{"formula": "Mn-Fe-Co compound MnFe3Co3", "sg": "Fmm2", "case": "Cr substitutional on Mn (CrMn), 25% Cr", "xc": "GGA-PBEsol", "remark": "doubtful", "D(E) averaged from about 0.4 eV below to about 0.4 eV above E_F [states/eV per atom]": 1.143, "electron spin polarization in an energy window around E_F [%]": -28.43, "M_tot per cell [Bohr magnetons]": 53.09, "highest spin magnetic moment among all atomic sites [Bohr magnetons]": 2.552}
{"formula": "ordered Hf0.75Ti0.25TaCr", "sg": "P2/m", "xc": "r²SCAN+rVV10", "D(E) averaged from about 0.4 eV below to about 0.4 eV above E_F [states/eV per atom]": 0.944}
{"formula": "Hf-Mo-Fe compound Hf3MoFe8", "sg": "Cm", "xc": "r²SCAN", "D(E) averaged from about 0.4 eV below to about 0.4 eV above E_F [states/eV per atom]": 0.607, "electron spin polarization in an energy window around E_F [%]": 21.96, "highest spin magnetic moment among all atomic sites [Bohr magnetons]": 2.582}
{"formula": "Ba3AgSb2O9", "sg": "P-3m1", "case": "neutral H interstitial (H_i), 45-atom cell", "xc": "HSE06", "remark": "doubtful: a missing or small moment may come from starting with too little spin, or none", "D(E) averaged from about 0.4 eV below to about 0.4 eV above E_F [states/eV per atom]": 0.143}
{"formula": "Mg-Pd-Zn compound Mg2Pd8Zn", "sg": "Cmmm", "case": "Cd substitutional on Mg (CdMg), 1 in 6", "xc": "r²SCAN", "D(E) averaged from about 0.4 eV below to about 0.4 eV above E_F [states/eV per atom]": 0.697}
{"formula": "La-Pd-Au compound La5Pd2Au", "sg": "I4/mcm", "case": "neutral Au antisite on the La site (AuLa) (14-fold site), 32-atom cell", "xc": "r²SCAN", "D(E) averaged from about 0.4 eV below to about 0.4 eV above E_F [states/eV per atom]": 1.062}
{"formula": "AuCu2GaS4 (gold copper gallium sulfide)", "sg": "I-42m", "case": "As substitutional on S (AsS), 1 in 16", "xc": "r²SCAN+SOC", "D(E) averaged from about 0.4 eV below to about 0.4 eV above E_F [states/eV per atom]": 0.546}
{"formula": "V-Mo-Al compound V4MoAl", "sg": "P4/mmm", "case": "neutral C interstitial (C_i), 24-atom cell", "xc": "r²SCAN", "remark": "doubtful: the average over energy may be far from the value at the Fermi level itself, and can even change the other way", "D(E) averaged from about 0.4 eV below to about 0.4 eV above E_F [states/eV per atom]": 0.852}
{"formula": "Mg-Ga compound Mg2Ga", "sg": "P31m", "case": "neutral Mg antisite on the Ga site (MgGa) (site 2 of 2), 54-atom cell", "xc": "r²SCAN", "remark": "doubtful: the cells may differ in a second way, such as a distortion that only some of them made, so their differences needn't come from the stated change", "D(E) averaged from about 0.4 eV below to about 0.4 eV above E_F [states/eV per atom]": 0.312}
{"formula": "Ca10Bi4O3 (calcium bismuth oxide)", "sg": "I4/mmm", "xc": "r²SCAN", "D(E) averaged from about 0.4 eV below to about 0.4 eV above E_F [states/eV per atom]": 0.445}
{"formula": "Y2Ru3RhSi4 (yttrium ruthenium rhodium silicide)", "sg": "P-4m2", "case": "neutral Rh antisite on the Ru site (RhRu) (site 3 of 3), 30-atom cell", "xc": "optPBE-vdW", "D(E) averaged from about 0.4 eV below to about 0.4 eV above E_F [states/eV per atom]": 0.437}
{"formula": "Ca3Au4Ge2 (calcium gold germanide)", "sg": "C2/m", "case": "neutral Au vacancy (VAu) (9-fold site), 36-atom cell", "xc": "HSE06", "D(E) averaged from about 0.4 eV below to about 0.4 eV above E_F [states/eV per atom]": 0.364}
{"formula": "PtSTe", "sg": "C2/m", "case": "neutral S-on-Te antisite, 36-atom cell", "xc": "rVV10", "D(E) averaged from about 0.4 eV below to about 0.4 eV above E_F [states/eV per atom]": 0.309}
{"formula": "Cr-Ir compound CrIr3", "sg": "Pm-3m", "xc": "WC", "D(E) averaged from about 0.4 eV below to about 0.4 eV above E_F [states/eV per atom]": 0.778, "electron spin polarization in an energy window around E_F [%]": 36.32, "highest spin magnetic moment among all atomic sites [Bohr magnetons]": 1.677}
{"formula": "Sc8C4N", "sg": "R-3m", "case": "Si substitutional on C (SiC) (site 2 of 2), 25% Si", "xc": "LDA", "remark": "doubtful: the average over energy may be far from the value at the Fermi level itself, and can even change the other way", "D(E) averaged from about 0.4 eV below to about 0.4 eV above E_F [states/eV per atom]": 0.698}
{"formula": "Ca3Cu2Mn2As4 (calcium copper manganese arsenide)", "sg": "P-3m1", "xc": "r²SCAN", "D(E) averaged from about 0.4 eV below to about 0.4 eV above E_F [states/eV per atom]": 0.154, "highest spin magnetic moment among all atomic sites [Bohr magnetons]": 4.158}